1. (1 1 0) cubic Pd₂AuBi surface (#225), 9.3 Å film: SCAN+rVV10 work function φ 4.8 eV
2. SrCuO6I (P312): PBEsol (remark: without LO-TO splitting) highest-frequency Γ mode without LO–TO splitting 680 1/cm
3. monoclinic Sn₂Pb₃Se₅S (#12): PBEsol (remark: doubtful: the cell and its end members may not have kept one structure) enthalpy of mixing ΔH_mix from the C2/m end members Sn₅Se₅S and Pb₅Se₅S -24.02 meV per atom
4. cubic TaMn₄Rh (#216), Mn-site Ti (Ti_Mn), 1 in 16: MS2 (remark: doubtful: it includes the strain energy of another functional's geometry) substitution energy -0.2 eV